Computed values

crystal & system & theory & remark & result \\
\hline
the gas-phase dissociation SnFCl3⁺ → SnCl3⁺ + F & - & ωB97M-V//ωB97X-D3(BJ) & not checked against measurements & fragmentation energy at 0 K 1.69 eV \\
elementary step cyclo[C(C(CH$_{2}$)(CH$_{3}$))CHCHC(CH$_{3}$)CHCH]* + O* -> cyclo[C(C(CH$_{2}$)$_{2}$)CHCHC(CH$_{3}$)CHCH]* + OH* on the Ru(10$\bar{1}$5) surface & - & harmonic transition-state theory on RPBE//rev-vdW-DF2 & - & base-10 logarithm of the per-site forward rate constant in s⁻¹ at 200 °C and unit coverages -4.2; base-10 logarithm of the per-site forward rate constant in s⁻¹ at 300 °C and unit coverages -1.2; base-10 logarithm of the per-site forward rate constant in s⁻¹ at 400 °C and unit coverages 0.9; log10(k$_{rev}$/s⁻¹) at 300 °C, per site at unit coverages 1.5 \\
H-terminated Si(111) surface, one H atop each top Si atom, after Br substitution of 2.6 H nm⁻² & lateral cell area of 1.15 nm² & HSE06//r²SCAN+rVV10 & r2SCAN+rVV10 missed its lab check on level shifts & VBM position of the slab on the absolute vacuum scale -5.70 eV; E$_{LUMO}$ − E$_{vac}$ of the slab -3.99 eV \\
solid Cu(C7H10F6NO2)2 (C7H10F6NO2 has SMILES COCCNCC([O-])(C(F)(F)F)C(F)(F)F) & molecular crystal, SG P$\bar{1}$, 3 f.u./primitive cell & rev-vdW-DF2 & this method missed its lab check on differences between like compounds; probably too high, as the crystal has no thermal expansion or disorder & molar sublimation entropy Δ_subS_m(298 K, 1 bar) 270 J/(mol K) \\
Mo(110) slab with a single Sn-for-Mo substitution at 4.4 Å depth & - & RPBE on rescaled rev-vdW-DF2 geometries & the same calculation in rev-vdW-DF2 missed its lab check on pure metals & substitutional defect formation energy with chemical potentials from solid α-Sn and solid Mo 0.76 eV \\
zinc blende Si$_{0.5}$Ge$_{0.5}$ & phosphorus–vacancy complex (PGe–VSi), ordered phase of the alloy, minimum-energy defect configuration at each q & HSE06 hybrid DFT & it may have changed its form; not checked against measurements & CTL (+1/0) from the valence band edge at -1% strain, [110] uniaxial loading, most favourable orientation 0.014 eV \\
step in which adsorbed TaF5 and adsorbed AlCl3 react to give adsorbed AlCl3F and adsorbed TaF4 on Al-terminated Al3Ta(110) & - & harmonic transition-state theory on rev-vdW-DF2 & this method missed its lab check on barriers & base-10 logarithm of the per-site forward rate constant in s⁻¹ at 200 °C and unit coverages 9.6; base-10 logarithm of the per-site forward rate constant in s⁻¹ at 300 °C and unit coverages 10.1; base-10 logarithm of the per-site forward rate constant in s⁻¹ at 400 °C and unit coverages 10.5; log10(k$_{rev}$/s⁻¹) at 300 °C, per site at unit coverages 7.4 \\
amorphous In-Ga-Zn-O (In:Ga:Zn = 3:1:2) & O atom (bonded to 2 In and 2 Zn; 3.02 Å from the defect) at an O vacancy holding one H (charge +1; as H on metal; the missing O was bonded to 3 In and 1 Zn; nearest metals Zn at 1.7 Å, In at 2.2 Å, In at 2.5 Å, In at 2.6 Å and In at 3.4 Å) & HSE06 on r²SCAN geometries & such values missed their lab check; a learned potential made the glass; includes a lasting rearrangement of the glass & ¹⁷O quadrupolar coupling constant C_Q 3.37 MHz \\
amorphous indium-gallium oxide (2:1 In:Ga) & In atom (neighbours O at 2.02, 2.09 and 2.16 Å; nearest metal In at 3.21 Å; 1.88 Å from the defect) with the most spin in its sphere at an O vacancy (charge +1; the missing O was bonded to 3 In; nearest metals In at 1.9 Å, In at 2.1 Å, In at 2.3 Å, In at 3.4 Å and In at 3.4 Å) & r2SCAN meta-GGA & a learned potential made the glass; this form is never the stable one in HSE06 & s-orbital spin population in the atom's PAW sphere 0.095 electrons; atomic p spin population (PAW sphere) 0.076 electrons; d component of the site-projected spin magnetisation (PAW sphere) 0.005 electrons \\
Cu (111), bare & pyrrole adsorbed, 10 Pa gas pressure, 0.88 nm² cell & transition-state theory on optB88-vdW//r²SCAN+rVV10 & not checked against measurements & log10 of the equilibrium site occupancy (fraction of sites) by the intact molecule at 250 °C, neglecting reactions -5.7 \\
the reaction Rh(cod)* → Rh(cyclo[CCH2CH2CHCHCH2CH2CH])* + H* on Rh(211) & cod: 1,5-cyclooctadiene & rev-vdW-DF2 & - & d$_{TS}$(C-H), breaking bond 1.50 Å; ν‡ (magnitude of the imaginary frequency, fixed slab) 737 cm⁻¹; net QTAIM charge on the adsorbate in the transition state 0.10 e; ΔE$_{ZPE}$‡ for the forward reaction -0.15 eV \\
gallium arsenide & oxygen in an interstitial position (O$_{i}$), most stable geometry for each charge state & r2SCAN meta-GGA & one charge would lose its carrier to a band & (0/2−) transition level above the valence band 0.97 eV; linear pressure coefficient of ε(0/-2) − E$_{VBM}$ -17 meV/GPa; shift per unit pressure of the (0/-2) trap depth measured from the conduction band edge, E$_{C}$ − E$_{T}$ 128 meV/GPa \\
silicon-doped ZrO$_{2}$, antipolar orthorhombic phase (Pbca), dopant concentration 6.25% of cation sites & Zr$_{30}$Si$_{2}$O$_{64}$ SQS supercell, one configuration, matched to the polar phase's (001) plane at -1% biaxial strain, own lowest-energy orientation & r²SCAN+rVV10 & - & average QTAIM atomic charge of Si 3.27 e; average QTAIM atomic charge of Zr 2.69 e; average QTAIM atomic charge of O -1.36 e \\
F-43m phase of InP with Ge-for-P substitution at 6.25% of the P positions (doping level 1.2×10²¹ cm⁻³) & ordered neutral dopants, r2SCAN+rVV10 lattice parameters of the pristine host, spin-orbit coupling neglected & TASK on r²SCAN geometries & the same calculation in HSE06 missed its lab check; the mass is rough, as the band is strongly mixed & optical effective mass of holes m*$_{opt}$ 0.505 m0; ħω_p 1.83 eV \\
a free-standing (110) film of 6 cation layers cut from tetragonal (P42/nmc) HfO2 & indexed on a 3.6 × 3.6 × 5.2 Å cell, with 1 H2O taken up on each face per 26 Å² cell & one-shot HSE06 on r²SCAN+rVV10 orbitals and geometries & not checked against measurements; it may have no barrier to the lower form; the bare film was held to its symmetry; sensitive to the arrangement of H; only metastable & IE shift vs. bare film (from bulk E$_{v}$, avg. of both faces) -0.98 eV \\
half-Heusler MgNiBi & after r2SCAN structural relaxation & LAK + Boltzmann transport with a constant mean free path & the same calculation in r2SCAN missed its lab check & single-band carrier concentration at 295 K from the absolute value of the mean R$_{H}$ 2.87 ×10²² cm⁻³; Hall mobility μ$_{H}$ at 295 K per nanometer of mean free path 1.94 cm2/V·s \\
amorphous Al$_{2}$O$_{3}$ surface with an OH density of 7.2 nm⁻² & bis(ethylcyclopentadienyl)ruthenium adsorbed on a full inhibitor layer of butylphosphonic acid (bound by BuPO3H2 + OH* → PC4H10O3* + H2O; 5.4 per nm²), 10 Pa gas pressure, 1.11 nm² cell & transition-state theory on rev-vdW-DF2//r²SCAN+rVV10 & not checked against measurements; one patch of a glass that a learned potential made; the reference layer relaxed to a lower form; the slab has a lower form; with estimated vibrations & log10 of the equilibrium site occupancy (fraction of sites) by the intact molecule at 250 °C, neglecting reactions -8.8 \\
amorphous SiO$_{2}$ surface with an OH density of 4.1 nm⁻² & reaction O-[C4H12NSi]* + Ta(NMe2)5 → O-Ta(NMe2)4* + [C4H12NSi]NMe2 (Ta(NMe2)5 = pentakis(dimethylamido)tantalum) at a full inhibitor layer of bis(dimethylamino)dimethylsilane (bound by SiMe2(NMe2)2 + H* → SiC4H12N* + C2H7N; 2.1 per nm²), less one molecule per cell,, 10 Pa gas pressure, 1.45 nm² cell & transition-state theory on ωB97M-V//r²SCAN+rVV10 & not checked against measurements; from a constrained structure, not a true saddle; one patch of a glass that a learned potential made; the reference layer relaxed to a lower form; the slab has a lower form; with estimated vibrations & lg(k/s⁻¹) for the reaction starting from the adsorbed state, 250 °C -1.2 \\
the first transition state in the aqueous cleavage of the Si-O bond of Si(OSiH3)2(SiH3)-OSiH3 (a cluster model of silicon's native oxide) by HF & 3 further explicit waters, etchant at 1 mol/L, associative path; at this point: Si-F forms and 2 H transfers & B3LYP-D4/C-PCM & - & d(Si–O) for the bond to the leaving group 1.659 Å; magnitude of the imaginary vibrational frequency 447 cm⁻¹; Si-F distance (forming bond) 2.011 Å; angle between the forming bond and the leaving-group bond 85 degrees \\
isolated neutral Ti–Kr atom pair & head-on impact, CM-frame energies, lowest electronic state obtained & scalar-relativistic MP2 & not checked against measurements & r$_{min}$ at 1000 eV 0.553 Å \\
amorphous InGaZnO4 of low density (5.24 g/cm³) & In atom (bonded to 6 O; 3.48 Å from the defect) at an O vacancy holding one H (charge +1; as H on metal; the missing O was bonded to 2 In and 1 Ga; nearest metals In at 2.0 Å, Ga at 2.0 Å, In at 2.1 Å, Ga at 3.0 Å and In at 3.5 Å) & r2SCAN meta-GGA & such values missed their lab check, which had only other elements; a learned potential made the glass & nuclear quadrupole interaction constant C_Q(¹¹⁵In) 158 MHz; EFG asymmetry parameter η 0.20 \\
HCOOH* → COOH* + H* on Ir(211) & - & r²SCAN+rVV10//rev-vdW-DF2 & not checked against measurements & reaction energy at infinite separation of the adsorbed species -1.17 eV \\
gas-phase reaction IF5 → IF4 + F & - & a collision-limit estimate on r²SCAN-D4//PBE0-D3(BJ) & not checked against measurements & log10 of an upper bound on the high-pressure rate constant in s⁻¹ at 200 °C -23.5; log10 of an upper bound on the high-pressure rate constant in s⁻¹ at 300 °C -16.3; log10 of an upper bound on the high-pressure rate constant in s⁻¹ at 400 °C -11.2 \\
bare W(110) & H2O adsorbed on a full inhibitor layer of hexamethyldisilazane (bound by SiMe3(NHSiMe3) → Si2C6H18N* + ½ H2; 2.0 per nm²), 1.48 nm² cell & r²SCAN+rVV10 & this method missed its lab check on layers' densities and losses; includes a rearrangement of the surface; some of the layer's molecules broke further as it was packed & molecular adsorption energy, E(surface + molecule) − E(surface) − E(molecule) -0.69 eV \\